First-principles data

We ran DD-r²SCAN on a Mo atom occupying an In lattice site in c-indium sesquioxide (energetically preferred configuration in each charge state) (remark: the supercell may bias an open shell's anisotropy; not checked against measurements) and found that its min. slope of formation energy vs. (001) biaxial tensile strain across orientational variants of the defect, q = +2, EF = VBM is 1 meV/%, its upper bound over defect orientations of the formation energy change per unit tensile biaxial strain in the (001) plane, charge +2, Fermi level at VBM is 39 meV/%, its lowest slope of formation energy vs. tensile strain among defect orientations, uniaxial stress along [110], charge +2, Fermi level at the valence band maximum is -16 meV/% and its maximum strain derivative of the defect formation energy over orientations, uniaxial tension along [110], charge state +2, Fermi level at the VBM is 17 meV/%. We ran DD-r²SCAN on a Fe atom occupying an Al lattice site in α-aluminium oxide (energetically preferred configuration in each charge state) (remark: the supercell may bias an open shell's anisotropy; not checked against measurements) and found that its dE_f/dε_∥ ((001) biaxial strain, tension positive, charge state +1, EF = E_VBM) is 77 meV/%, its lowest slope of formation energy vs. tensile strain among defect orientations, uniaxial stress along [100], charge +1, Fermi level at the valence band maximum is 19 meV/% and its maximum strain derivative of the defect formation energy over orientations, uniaxial tension along [100], charge state +1, Fermi level at the VBM is 33 meV/%. We ran hybrid DFT (HSE06) on a Mg atom occupying a Ga lattice site complexed with a N atom occupying an O lattice site in β-gallia (C2/m) (energetically preferred configuration in each charge state) (remark: the supercell may bias an open shell's anisotropy; not checked against measurements) and found that its dE_f/dε_∥ ((001) biaxial strain, tension positive, charge state +3, EF = E_VBM) is -87 meV/% and its rate of change of formation energy with axial tensile strain, stress applied along [100] only, charge +3, electron chemical potential at the valence band maximum is 52 meV/%. When a Co atom occupying a Hf lattice site in baddeleyite-type hafnium dioxide (energetically preferred configuration in each charge state) is calculated with DD-r²SCAN (remark: the supercell may bias an open shell's anisotropy; not checked against measurements), the dE_f/dε_∥ ((001) biaxial strain, tension positive, charge state -1, EF = E_VBM) is 77 meV/% and the rate of change of formation energy with axial tensile strain, stress applied along [100] only, charge -1, electron chemical potential at the valence band maximum is -17 meV/%.